Within DFT-PBEsol, the (010) surface of In2Ga3AsSb4 [Imm2] (4.4 Å film) is found to have an ionisation energy of 4.70 eV.
The (11$\bar{2}$0) surface plane of MgPbSnSe$_3$ [P3m1, #156] (4.1 Å thick layer) was studied in hybrid DFT (HSE06), where its ionisation energy equals 5.50 eV.